r2SCAN+U+rVV10 predicts that orthorhombic Li2MoO4 [Pnma] has a D_calc of 3.61 g/cc and a formation energy with respect to competing phases of 66 meV per atom. Measurements on Li2MoO4 (R-3) find a density of 3.03 g/cm³ (single crystal).

r2SCAN meta-GGA predicts that Cu11Mg2BeInSn5Te20 [I-4] has a heat of formation of -0.3 eV per atom.

r2SCAN meta-GGA gives TiAl12 [R-3] a D_calc of 2.97 g/cc, a formation energy with respect to competing phases of 49 meV per atom, an atomisation energy per atom of 3.76 eV per atom and a D(EF) of 0.48 per eV per atom.

r2SCANh gives triclinic BiO40RhSn14Ti4 [P1] a calculated E_gap with SO coupling of 1.63 eV, a D_calc of 6.66 g/cc and a formation energy with respect to competing phases of 38 meV per atom.

r2SCAN meta-GGA gives rhombohedral Al12Nb [R-3] a D_calc of 3.31 g/cc, a formation energy with respect to competing phases of 74 meV per atom, an atomisation energy per atom of 3.88 eV per atom and a D(EF) of 0.41 per eV per atom.

r2SCAN+rVV10 predicts that the orthorhombic Nb5Te4W (010) surface [Cmmm] has a surface energy of 0.2 J/m².

r2SCAN+rVV10 gives HfNb3Se2 [Cm] an atomic volume of 20 Å^3/atom.

r2SCAN+U predicts that a neutral O vacancy defect in rhombohedral O24P6SrTi4 [R-3] has a total magnetic moment change ΔM upon vacancy formation of 0.00 Bohr magnetons.

r2SCAN meta-GGA predicts that monoclinic Co2Hf2Na5O24TlV6 [C2] has a shear elastic modulus of 33 GPa and a modulus of elasticity in tension of 87 GPa.

r2SCAN+rVV10 predicts that rhombohedral HgS4W2 [R32] has a heat of formation of -0.8 eV per atom.

r2SCAN meta-GGA gives trigonal N3Tm2Zr [P-3m1] a shear elastic modulus of 163 GPa and a modulus of elasticity in tension of 390 GPa.

DFT (PBEsol) predicts that TaAlGe [Cmcm] has a net spin moment of 0.0 μB per atom.

r2SCAN meta-GGA predicts that tetragonal BO4V [I4_1/amd] has a shear elastic modulus of 180 GPa and a modulus of elasticity in tension of 445 GPa.

r2SCAN+rVV10 gives SbAsTe3 [R3c] (no spin) an atomic volume of 32 Å^3/atom.

r2SCAN0 gives rhombohedral F48In8LaSc7 [R-3] a D_calc of 3.65 g/cc and a formation energy with respect to competing phases of 19 meV per atom.

r2SCAN meta-GGA predicts that tetragonal AlBe6Fe7 [P4/mmm] (remark: the magnetic order is undecided) has a largest local moment of 2.47 Bohr magnetons, a magnetization of 0.21 T, an absolute spin polarisation at the Fermi level of 0.00 % and an E(lowest non-FM order) − E(FM) of -10 meV per magnetic atom.